First-principles data

Task: estimate the harmonic transition-state theory on rev-vdW-DF2 result for Zn(C2H5)Cl(a) → Zn(C2H5)(a) + Cl(a) on the Ir(111) facet (remark: this method missed its lab check on barriers; a bond is so stretched that an adsorbate may be little more than its pieces).
Answer: base-10 logarithm of the forward reaction rate constant in s⁻¹ at 200 °C 12.0, base-10 logarithm of the forward reaction rate constant in s⁻¹ at 300 °C 12.0 and base-10 logarithm of the forward reaction rate constant in s⁻¹ at 400 °C 12.1

Task: estimate the harmonic transition-state theory on rev-vdW-DF2 result for the reaction Mo(N(CH3)2)3(NH3)* → Mo(N(CH3)2)2(NH3)* + N(CH3)2* on Mo/N-terminated β-Mo2N(001) (remark: this method missed its lab check on barriers).
Answer: base-10 logarithm of the forward reaction rate constant in s⁻¹ at 200 °C 11.5, base-10 logarithm of the forward reaction rate constant in s⁻¹ at 300 °C 11.7, base-10 logarithm of the forward reaction rate constant in s⁻¹ at 400 °C 11.9 and log10(k_rev/s⁻¹) at 300 °C, per site at unit coverages 3.4